the splitting of surface-bound SiH3Cl into adsorbed SiH2Cl and one hydrogen adatom on the silicon-terminated (10-12) face of TaSi2 precovered with 15.7 fluorine atoms per square nanometer (surface cell area 1.53 nm²) was studied in harmonic transition-state theory on optB88-vdW//rev-vdW-DF2 (remark: the same calculation in rev-vdW-DF2 missed its lab check on clean surfaces' barriers; the surface itself rearranges; the layer rearranges into a lower form than its reference; an adsorbed state may be short-lived; it may split as it lands; the layer has a lower arrangement that the search missed; counts from the reactant's rearranged layer; the top may be too high, as its layer is in a higher form than the reactant's; the search may have missed a lower arrangement of the layer; may include a further rebuilding of the surface; the saddle is mainly another motion than the bond's breaking), where its log10 kf(200 °C) in s⁻¹ equals -4.5, its log10 kf(300 °C) in s⁻¹ equals -1.9 and its log10 kf(400 °C) in s⁻¹ equals 0.0.